Compound, Symmetry, Case, Functional, Remark, Result
"CH2CCHCCH* on ScSi(010) (Sc/Si termination, cell with c < a < b)", -, -, RPBE//rev-vdW-DF2, the same calculation in rev-vdW-DF2 missed its lab check on binding energies, Gibbs adsorption energy within the harmonic approximation at 200 °C and 10 Pa -0.83 eV; Gibbs adsorption energy within the harmonic approximation at 300 °C and 10 Pa -0.52 eV; Gibbs adsorption energy within the harmonic approximation at 400 °C and 10 Pa -0.21 eV
amorphous In-Ga-Zn-O (In:Ga:Zn = 3:1:1), -, "O atom (bonded to 1 In and 2 Ga; 2.57 Å from the defect) at interstitial H (charge -1; as a hydroxyl; nearest metals Ga at 2.5 Å, In at 2.6 Å, In at 2.7 Å, Zn at 2.8 Å and In at 2.8 Å)", r²SCAN, "not checked against measurements; a learned potential made the glass; it may ionize in a larger cell; metals trap two of the electrons, and in HSE06 such forms are almost never as stable as charge +1; without the cell's charged background, about 0.2 eV higher per unit of positive charge; with the core hole its sign may differ", "initial-state contribution to the O 1s binding energy shift from the average over O atoms in the defect-free film -0.22 eV; O 1s binding energy shift in the initial-state approximation, relative to the same atom without the defect -0.24 eV"
hexagonal La2O3, -, "hydrogen–yttrium defect pair (H_i–Y_La), charge -1, Cs symmetry, local vibrational mode: the 3rd highest of 4", r²SCAN, -, Δω_harm (H→D at the defect) -157.1 cm-1; harmonic H/D frequency ratio with the defect's H replaced by D 1.263
(101) surface of α-cristobalite SiO2 with Si-CH3 groups at a coverage of 4.9 nm⁻², -, "Ru atom (in O4Ru; bonded to 4 O) of reacted RuO4 (turned into CH3O4Ru (with CH3 from the slab, on Si)), coverage 0.61 per nm²", HSE06 ΔSCF on r2SCAN+rVV10 geometries, "its lab check passed, but had no case like this; its calibration, in a metal, may not carry over; other products may be lower; less sure, as electrons probably drifted into a level that the hole pulls down; functionals disagree widely; less sure for a transition metal in a compound", binding energy E_b of the ruthenium 3d5/2 level with respect to the vacuum level of the surface without adsorbates (calibrated to one measured line) 291.80 eV
indium aluminum nitride InAl7N8, "Cm, no. 8", "chromium interstitial defect (Cr_i), an ordered alloy, with chemical potentials relative to the elements of -1.55 eV for Cr", r2SCAN with HSE06 band edges, a lower state may be missing; an unsure finite-size correction; not checked against measurements, formation energy E_f of the defect with charge +4 for a Fermi level at the top of the valence band -0.10 eV
zinc-blende GaAs, F-43m, "interstitial Si, neutral", r2SCAN + T-matrix and Boltzmann transport, this method missed its lab check; its structure depends on the supercell's size, "lattice heat conductivity for 1 × 10¹⁷ defects per cubic centimetre at room temperature 42.3 W/(m K); κ_L at room temperature with 1 × 10¹⁸ defects/cm³ 40.5 W/(m K); phononic thermal conductivity at room temperature with 1 × 10¹⁹ defects per cubic centimetre 31.6 W/(m K); lattice thermal conductivity κ_L (300 K, 1e20 defects/cm³) 15.1 W/(m K); lattice thermal conductivity at room temperature for a defect concentration of 1 × 10²¹ cm⁻³ 4.88 W/(m K)"
H_i in a-Sn-Zn-O (Sn:Zn = 1:1), -, "charge -1, as a hydroxyl whose O is bonded to Zn at 1.90 Å, Sn at 2.19 Å, with the next O 1.8 Å from H", r²SCAN, a learned potential made the glass; this method's wavenumbers just missed their lab check, O-H stretching frequency in the harmonic approximation 3465 cm-1; d(O–H) 0.976 Å; net Bader charge of H 0.60 e
4H-SiC, "P63mc, no. 186", "magnesium–magnesium defect pair (Mg_Si–Mg_Si), in its lowest form at each charge", HSE06, the spin is unsure; not checked against measurements, "formation enthalpy change ΔH_f of the defect (q = -1, E_F = E_VBM) at -1.5% hydrostatic volumetric strain 332 meV; formation enthalpy change ΔH_f of the defect (q = -1, E_F = E_VBM) at +1.5% hydrostatic volumetric strain -331 meV; ΔE_form (-2% biaxial strain, (001) plane, q = -1, E_F at VBM) 698 meV; ΔE_form (+2% biaxial strain, (001) plane, q = -1, E_F at VBM) -974 meV; formation energy at -1% strain under [100] uniaxial stress relative to the unstrained crystal, charge state -1, energetically most favourable orientation, Fermi level at the valence band maximum 58 meV; formation energy at +1% strain under [100] uniaxial stress relative to the unstrained crystal, charge state -1, energetically most favourable orientation, Fermi level at the valence band maximum -233 meV"
atomic Cl on the Rh(110) surface, -, "1.6 Cl atoms/nm², most stable site", rev-vdW-DF2, -, maximum host-atom displacement Δr_max 0.07 Å; deformation energy E_def of the host lattice 0.05 eV
"Li and Ta co-doped wurtzite GaN (4.17% and 4.17% of cation sites, respectively)", -, "stress-free, one quasi-random Ga44Li2Ta2N48 cell", r²SCAN, not checked against measurements, √(C_33^D/ρ) 7.64 km s⁻¹
amorphous Ga-Zn-O with Ga:Zn = 2:1, -, "O vacancy holding one H (charge 0; as H on metal; the missing O was bonded to 2 Ga and 1 Zn; nearest metals Ga at 1.8 Å, Zn at 2.0 Å, Ga at 2.4 Å, Ga at 2.6 Å and Zn at 3.2 Å)", LAK on r2SCAN geometries, not checked against measurements; a learned potential made the glass; it may ionize in a larger cell; this form is never the stable one in HSE06, "square root of the second central moment of the full EPR spectrum due to In, Ga and H hyperfine interactions 99.7 mT; second-moment width √M_2 of the full In, Ga and H ESR hyperfine envelope omitting the nucleus with the largest share of M_2 5.1 mT; spin-density participation ratio normalised to a cell of about 170 atoms 0.039"
the aqueous oxidation of the Si-Si bond of Si(OH)3-SiH(SiH3)2 (a cluster model of silicon) by peracetic acid, -, "3 further explicit waters, etchant at 1 mol/L, multistep oxidation", ωB97M-V/SMD//B3LYP-D4, "this method missed its lab check; in ωB97M-V/SMD it lies below a neighboring minimum, so is no barrier from that side", Gibbs free energy of the second transition state (H transfer) relative to the separated reactants at 25 °C 52.1 kJ mol⁻¹
Al(C2H5)Cl2 adsorbed on Al/Cu-terminated θ-CuAl2(101), -, -, RPBE//rev-vdW-DF2, the same calculation in rev-vdW-DF2 missed its lab check on binding energies, Gibbs adsorption energy within the harmonic approximation at 200 °C and 10 Pa 0.79 eV; Gibbs adsorption energy within the harmonic approximation at 300 °C and 10 Pa 1.05 eV; Gibbs adsorption energy within the harmonic approximation at 400 °C and 10 Pa 1.31 eV
the reaction N2O* → N2* + O* on Ru(0001) precovered with 1.3 dmpd per nm², -, "1.59 nm² cell, dmpd: 2,4-dimethylpentadienyl", optB88-vdW//rev-vdW-DF2, the same calculation in rev-vdW-DF2 missed its lab check on clean surfaces' barriers, "reaction barrier measured from the adsorbed reactant 0.10 eV; E_a of the reverse step, with the products adsorbed apart as the reference 2.67 eV; E_TS relative to the gas-phase reactant -1.43 eV"
amorphous In-Zn-O with In:Zn = 5:1, -, "In atom (bonded to 6 O at 2.08 to 2.58 Å), defect-free, quenched sample 7", r2SCAN with semicore states, "such values missed their lab check, which had only other elements; a learned potential made the glass", quadrupole coupling constant C_Q of ¹¹⁵In -262 MHz
reaction of Al(CH3)2Cl with CH3SH to form Al(CH3S)(CH3)Cl and CH4 in the gas phase, -, -, transition-state theory with Eckart tunneling on CCSD(T)//ωB97X-D3(BJ), the same calculation in ωB97M-V missed its lab check on rates, log10 of the bimolecular rate constant in cm³/(molecule·s) at 100 °C (high-pressure limit) -18.2; log10 of the bimolecular rate constant in cm³/(molecule·s) at 200 °C (high-pressure limit) -17.5; log10 of the bimolecular rate constant in cm³/(molecule·s) at 300 °C (high-pressure limit) -17.0; log10 of the bimolecular rate constant in cm³/(molecule·s) at 400 °C (high-pressure limit) -16.5
gaseous YCl2(NiPr2), -, name: dichloro(diisopropylamido)yttrium, binary-encounter-Bethe (BEB) theory on G0W0 levels//ωB97X-D3(BJ), not checked against measurements, Maxwell-averaged electron ionisation rate coefficient ⟨σv⟩ at T_e = 2 eV 8.7e-16 m³/s; Maxwell-averaged electron ionisation rate coefficient ⟨σv⟩ at T_e = 3 eV 6.9e-15 m³/s; Maxwell-averaged electron ionisation rate coefficient ⟨σv⟩ at T_e = 5 eV 4.4e-14 m³/s; Maxwell-averaged electron ionisation rate coefficient ⟨σv⟩ at T_e = 10 eV 2.2e-13 m³/s
reaction MoH2Cp2* → MoHCp2* + H* on Mo(110), -, -, harmonic transition-state theory on optB88-vdW//rev-vdW-DF2, "the same calculation in rev-vdW-DF2 missed its lab check on barriers; an adsorbate's ring lies on the surface, and has nearly left its metal; it probably has a faster way to split", "log10 of the forward rate constant in s⁻¹ at 200 °C 12.0; log10 of the forward rate constant in s⁻¹ at 300 °C 12.2; log10 of the forward rate constant in s⁻¹ at 400 °C 12.4; lg(k_rev/s⁻¹) at 300 °C, site-normalised, unit coverages 10.3"
molybdenum carbide MoC, "P-6m2, no. 187", gold interstitial defect (Au_i), optB86b-vdW on r2SCAN geometries, not checked against measurements; it pushes an atom of C off its site, Au defect formation energy (reference: elemental bulk Au) 11.17 eV
"Be/Ge co-substituted GaN in the layered hexagonal phase, kept flat, with cation-site fractions of 16.7% and 16.7%, respectively", -, "stress-free, one quasi-random Ga32Be8Ge8N48 cell", r2SCAN+rVV10, not checked against measurements, unit-cell dimension a 3.205 Å; unit-cell dimension along the c axis 4.789 Å
rock salt ZnO with Y on 4.17% of the cation sites and compensating vacancies on 2.08% of the cation sites, -, "stress-free, one quasi-random Zn45Y2O48 cell", r²SCAN, not checked against measurements, unit-cell dimension a 4.294 Å
tantalum carbide TaC, "Fm-3m, no. 225", "tantalum-site chromium (Cr_Ta), rich limits set by the pure elements or spontaneous vacancies, ignoring other compounds", PBEsol on r2SCAN geometries, not checked against measurements, dissolution energy of Cr from bulk Cr (Ta-rich) 0.94 eV; dissolution energy of Cr from bulk Cr (C-rich) 0.51 eV
the gas-phase protolysis RhCl3 + HN(CH3)2 → Rh(N(CH3)2)Cl2 + HCl, -, -, PBE0-D3(BJ)//ωB97X-D3(BJ), the same calculation in ωB97M-V missed its lab check on activation energies; a ground state's spin is unsure, "ΔH‡ (298 K, singlet path, vs. separated reactants) -48.3 kJ mol⁻¹"
second intermediate in the aqueous cleavage of the Si-O bond of SiF3-OSiH3 (a cluster model of SiO2) by acetic acid, -, "3 further explicit waters, etchant at 1 mol/L, associative path; at this point: adduct", ωB97M-V/SMD//B3LYP-D4, -, Si(central)–O(leaving) Wiberg index 0.54; q_IAO(central Si) 1.95 e; IAO charge on the leaving O -0.99 e
Zn at the coincidence interface of Mo(110) with TiN(001), -, "one solute atom per 0.84 nm², matched at 12:10 surface cells, rotated by 26.2°, TiN strained by -1.9% and -4.1%", GGA-PBEsol, "the same calculation in r2SCAN missed its lab check; an idealized interface, with no sites tried inside the TiN; the fracture surfaces are metastable", "Rice-Wang embrittlement energy per solute atom, signed negative for embrittlers and positive for cohesion enhancers, solute ending up on the TiN fracture surface 1.55 eV"
"bare Ge(100), with buckled dimers (p(2×2))", -, "C atom (bonded to H and 2 C) of intact adsorbed hexafluoroacetylacetone (enol), coverage 0.78 per nm²", r2SCAN+rVV10, -, bonded C–H distance 1.08 Å; shortest C-C bond distance 1.34 Å; maximum C–C bond length 1.49 Å; vertical distance above the highest heavy atom of the adsorbate-free surface 2.1 Å
reaction AlH(CH3)2* → AlH(CH3)* + CH3* on Al-terminated RuAl(100) precovered with 3.1 (Cp) per nm², -, 1.61 nm² cell, harmonic transition-state theory on RPBE//rev-vdW-DF2, "no saddle, and the path may rise further", "lg(k_rev/s⁻¹) at 300 °C, site-normalised, unit coverages 7.4"
amorphous In-Ga-Zn oxide (In:Ga:Zn = 2:1:3), -, "In atom (bonded to 6 O; 3.74 Å from the defect) at an O vacancy with one H 2.6 Å away (charge -1; as H on metal; the missing O was bonded to 3 In and 1 Zn; the metals nearest to the vacant site are In at 1.8 Å, Zn at 2.3 Å, In at 2.3 Å, In at 2.6 Å and Zn at 2.8 Å)", HSE06 on r2SCAN geometries, "such values missed their lab check, which had only other elements; a learned potential made the glass; it may ionize in a larger cell; metals trap two of the electrons, and in HSE06 such forms are almost never as stable as charge +1", quadrupole coupling constant C_Q of ¹¹⁵In -217 MHz
amorphous In-Zn-O with In:Zn = 1:5, -, "O atom (neighbours Zn at 1.99 Å (which has 4 O), Zn at 2.00 Å (4 O), Zn at 2.07 Å (4 O), In at 2.33 Å (6 O), In at 2.34 Å (6 O)), defect-free, quenched sample 5, 1 eV broadening, energy scale calibrated to ZnO's measured peak", r2SCAN with half a core hole, such values missed their lab check; a learned potential made the glass, rising-edge energy at 0.25 Mb in the O K-edge absorption spectrum 532.01 eV; normalized first moment of the O K-edge XAS spectrum over 528–548 eV 538.49 eV; O K-edge NEXAFS peak position (1st of 2) 534.3 eV; energy of the 2nd of 2 peaks in the O K-edge XANES 537.7 eV
"monoclinic (P21/c) ZrO2 with Mg on 3.12% of the cation sites, compensating vacancies on 1.56% of the O sites and uncompensated vacancies on 1.56% of the O sites", -, "stress-free, one quasi-random Zr31MgO62 cell", r2SCAN+rVV10, -, average AIM (Bader) charge of Mg 1.77 e; average AIM (Bader) charge of Zr 2.64 e; average AIM (Bader) charge of O -1.35 e
"ZrCl4 adsorbed on hydroxylated α-Al2O3(0001), with 5.1 terminal OH and 5.1 bridging OH per nm²", -, "coverage 0.73 per nm², intact", HSE06-D3//r2SCAN+rVV10, not checked against measurements; a bond of the surface opens, "adsorption energy, defined as E(adsorbate/surface) − E(surface) − E(free adsorbate) -2.15 eV"
indium gallium zinc oxide InGaZnO4, "P2/m, no. 10", "zinc–nitrogen defect pair (Zn_Ga–N_O), with its cations ordered, on the O site with 2 Ga + 2 Zn neighbours at a mean 1.99 Å, net spin 2 μB at charge +2 and 1 μB at charge +1, in a metastable form at charge +2", HSE06, one charge is never the lowest (negative U); such energies were too low in their lab check, "vertical optical emission energy, conduction band to defect, charge +2 before capture 0.47 eV; vertical photoionization energy for hole emission from charge state +2 2.55 eV"